Simulation summary

1. cubic TlLaSe₂ in No. 227: r2SCAN+rVV10 electron density-of-states effective mass 1.13 m_0, lightest principal electron mass 0.74 m_0, heaviest principal electron mass 0.74 m_0, interband spacing to the next-higher band at the electron band edge 0.00 eV, hole density-of-states effective mass 1.08 m_0, lowest hole effective mass in any crystal direction 0.46 m_0
2. trigonal TlLaCd₃Se₅ in No. 156: r2SCAN+rVV10 electron density-of-states effective mass 0.20 m_0, lightest principal electron mass 0.19 m_0, heaviest principal electron mass 0.25 m_0, interband spacing to the next-higher band at the electron band edge 0.78 eV, hole density-of-states effective mass 2.14 m_0, lowest hole effective mass in any crystal direction 0.54 m_0
3. rhombohedral SrZnGaP₂ in No. 166: r2SCAN meta-GGA electron density-of-states effective mass 1.636 m_0, lightest principal electron mass 0.257 m_0, heaviest principal electron mass 2.805 m_0, interband spacing to the next-higher band at the electron band edge 0.23 eV, hole density-of-states effective mass 0.354 m_0, lowest hole effective mass in any crystal direction 0.121 m_0
4. monoclinic MgZnSi₂O₆ in No. 15: r2SCAN meta-GGA electron density-of-states effective mass 0.48 m_0, lightest principal electron mass 0.41 m_0, heaviest principal electron mass 0.55 m_0, interband spacing to the next-higher band at the electron band edge 2.53 eV, hole density-of-states effective mass 10.83 m_0, lowest hole effective mass in any crystal direction 6.68 m_0
5. BaYCuTe3 in Cmcm: r2SCAN+rVV10 electron density-of-states effective mass 0.58 m_0, lightest principal electron mass 0.29 m_0, heaviest principal electron mass 0.83 m_0, interband spacing to the next-higher band at the electron band edge 0.67 eV, hole density-of-states effective mass 0.54 m_0, lowest hole effective mass in any crystal direction 0.27 m_0
6. monoclinic MnPS₃ in No. 12: r2SCAN+rVV10 electron density-of-states effective mass 2.59 m_0, lightest principal electron mass 0.81 m_0, heaviest principal electron mass 7.92 m_0, interband spacing to the next-higher band at the electron band edge 0.75 eV, hole density-of-states effective mass 4.48 m_0, lowest hole effective mass in any crystal direction 1.43 m_0
7. trigonal TlLaCd₂Se₄ in No. 164: r2SCAN+rVV10 electron density-of-states effective mass 0.19 m_0, lightest principal electron mass 0.14 m_0, heaviest principal electron mass 0.40 m_0, interband spacing to the next-higher band at the electron band edge 1.69 eV, hole density-of-states effective mass 2.87 m_0, lowest hole effective mass in any crystal direction 0.65 m_0
8. rhombohedral Ge₂SiH in No. 166: r2SCAN+rVV10 electron density-of-states effective mass 0.39 m_0, lightest principal electron mass 0.10 m_0, heaviest principal electron mass 11.97 m_0, interband spacing to the next-higher band at the electron band edge 0.38 eV, hole density-of-states effective mass 1.83 m_0, lowest hole effective mass in any crystal direction 0.33 m_0